Formula	Symmetry	System	Functional	Result
NpSn3	P4/mmm	+0.5% biaxial strain in the (100) plane	MGGAC	net moment 0.00 μB/atom
triclinic PdO<sub>2</sub>F<sub>5</sub>	P1, triclinic	-1.2% uniaxial strain along [001]	PBEsol+DMFT	largest lasting moment of a d shell in the paramagnet 0.009 μB; largest instantaneous moment of a d shell 1.023 μB; mass enhancement of the quasiparticles 1.005
InSb2Se4	Cm	R3m order	r2SCAN+D3(BJ)	volume 26.3 Å³/atom
monoclinic Pb<sub>3</sub>Sn<sub>3</sub>Se<sub>4</sub>Te<sub>2</sub>	C2/m, monoclinic	+6.75% shear strain between [010] and [001]	r²SCAN	energy relative to the unstrained cell 7.480 meV/atom; shear stress 1.173 GPa
rhombohedral In<sub>7</sub>NAs<sub>6</sub>	R3m, rhombohedral	-	HSE06	theoretical band gap 0.00 eV
monoclinic Cu<sub>4</sub>Al<sub>2</sub>InBS<sub>8</sub>	C2, monoclinic	+1% biaxial strain in the (001) plane, other dimensions held	SCAN	mean electron mass 0.23 m_e
rhombohedral BaOsF<sub>6</sub>	R-3m, rhombohedral	at 10 GPa	rMS-RPBEl	theoretical band gap 0.31 eV
cubic Cr<sub>3</sub>Ge	Fm-3m, cubic	-	r²SCAN	volume 13.2 Å³/atom